First-principles data

- tetragonal Cu$_3$Ga (I4/mmm, #139): r2SCAN formation enthalpy -0.10 eV/atom
- triclinic CoP$_3$O$_9$ (P-1, #2): r2SCAN+U formation enthalpy -2.09 eV/atom
- Cl4ReSTe (I-4): r2SCAN+rVV10 formation enthalpy -0.81 eV/atom
- Ba8PdPt2In (P2/m): r2SCAN formation enthalpy -0.52 eV/atom
- Zr2Ti2BiAs (I4mm): r2SCAN formation enthalpy -0.70 eV/atom
- monoclinic Y$_6$Mg$_3$Zn (P2$_1$/m, #11): r2SCAN formation enthalpy -0.10 eV/atom
- K2TlS2 (Cmc21): r2SCAN+rVV10 formation enthalpy -0.95 eV/atom
- hexagonal CuAuGa$_2$O$_4$ (P-6m2, #187): r2SCAN formation enthalpy -1.42 eV/atom
- tetragonal YTi$_2$Pd$_9$ (P4/mmm, #123): r2SCAN formation enthalpy -0.74 eV/atom
- orthorhombic La$_3$SnN$_2$ (Pmmn, #59): r2SCAN+rVV10 formation enthalpy -1.33 eV/atom
- La3Mg2Ga (P-3m1): r2SCAN formation enthalpy -0.28 eV/atom
- Ba2CeInSe5 (Cmc21): r2SCAN+rVV10 formation enthalpy -1.93 eV/atom
- rhombohedral Na$_2$LiIrCl$_6$ (R3, #146): r2SCAN formation enthalpy -1.52 eV/atom
- tetragonal Zr$_2$Cu$_4$As$_5$ (I4/mmm, #139): r2SCAN formation enthalpy -0.49 eV/atom
- orthorhombic Mn$_6$CoIr (Cmmm, #65): r2SCAN formation enthalpy -0.22 eV/atom
- orthorhombic TaNbAs$_2$ (Imm2, #44): r2SCAN formation enthalpy -0.72 eV/atom